Simulation summary

formula  symmetry  system  theory  result
tetragonal Hf3ZrO8  I-42m, No. 121  neutral O monovacancy (V_{O}) (10-fold site), 24-atom supercell  GGA-PBEsol  calculated largest energy gap near the Fermi level 2.527 eV; calculated HOMO-LUMO gap 0.957 eV
rhombohedral CaMgS2  R-3m, No. 166  (11-20) facet, 5.7 Å thick  GGA-PBEsol  CBM depth below vacuum 2.83 eV
cubic MgZnAl4O8  F-43m, No. 216  -  rSCAN  electron effective mass m* 0.38 m_0
tetragonal Na4SSe  P4/mmm, No. 123  (101) facet, 7.7 Å thick  r²SCAN  nearest-neighbor distance averaged over all atoms 2.817 Å; slab thickness between the outermost nuclei 5.580 Å; smallest interatomic separation 2.778 Å